* unsupported (110) nanosheet comprising 8 cationic layers of c-ZrO₂ (Fm-3m), H₂O coverage of 3 per 36 Å² on each side: one-shot HSE06 on r2SCAN+rVV10 orbitals and geometries (remark: not checked against measurements; the film left that phase as it relaxed, and what it became depends on the search; some molecules are loosely bound and turn easily; sensitive to the arrangement of H; the k-mesh can miss a band edge) VBM depth below the mean vacuum level of the two faces 8.02 eV, EA (average of both surfaces) 2.00 eV, theoretical energy gap (counting any surface states) 6.02 eV
* the reaction Ti(NH2)(Cp)* + H* → Ti(NH2)* + CpH* on N/Ti-terminated TiN(100): optB88-vdW//rev-vdW-DF2 (remark: the same calculation in rev-vdW-DF2 missed its lab check; a lower minimum lies just before the saddle; only an estimate, as no saddle converged) activation barrier from reactants adsorbed at infinite separation 2.33 eV
* single Cu adatom on free-standing pristine monolayer 1H-MoS₂ under 2% biaxial tensile strain: rev-vdW-DF2 on r2SCAN+rVV10 geometries (remark: the same calculation in r2SCAN+rVV10 missed its lab check) E_ads at the most favorable site, referenced to the isolated atom, positive for binding 1.42 eV, transition-state energy for penetration relative to the free atom 1.84 eV
* InGaZnO₄ with an amorphous structure, O atom (bonded to 2 In, 1 Ga and 1 Zn at 1.98 to 2.23 Å), quenched sample no. 6, free of defects: LAK on r2SCAN geometries (remark: such values missed their lab check; a learned potential made the glass) NQCC C_Q for ¹⁷O -2.90 MHz
* gaseous SH(NMe2), name: (dimethylamido)hydridosulfur: binary-encounter-Bethe (BEB) theory on Hartree-Fock orbitals with an ωB97M-V threshold (remark: not checked against measurements) Maxwellian-averaged ionization rate coefficient at an electron temperature of 2 eV 3.8e-16 m³/s, Maxwellian-averaged ionization rate coefficient at an electron temperature of 3 eV 2.7e-15 m³/s, Maxwellian-averaged ionization rate coefficient at an electron temperature of 5 eV 1.6e-14 m³/s, Maxwellian-averaged ionization rate coefficient at an electron temperature of 10 eV 8.1e-14 m³/s
* gaseous CrOCl(NH2), name: amidochlorooxochromium: ωB97M-V//ωB97X-D3(BJ) (remark: not checked against measurements; spin-contaminated) adiabatic ionisation potential (AIP) 9.28 eV
* an isolated pair of neutral Sr and Sn atoms, lowest electronic state found, classical scattering by the repulsive part of the potential, Sn striking Sr at rest, by laboratory energy: scalar-relativistic r2SCAN (remark: not checked against measurements) nuclear stopping power per unit atomic number density at 235 eV 621 eV Å², nuclear stopping power per unit atomic number density at 706 eV 1140 eV Å², nuclear stopping power per unit atomic number density at 2355 eV 2110 eV Å², nuclear stopping power per unit atomic number density at 7064 eV 3330 eV Å²
* Ir(111), with a quarter layer of O in fcc hollows (2×2), surface Ir atom (bonded to 9 Ir, and to Cl of the adsorbate; 1.2 Å below the adsorbate-free surface's top heavy atom; one of 2 alike) beside intact adsorbed MoO2Cl2, coverage 0.98 per nm²: r2SCAN+rVV10 (remark: a bond of the surface opens) smallest bond length d(Ir–Ir) 2.68 Å, largest bond length d(Ir–Ir) 2.76 Å, Ir–Cl bond length to the adsorbate 2.41 Å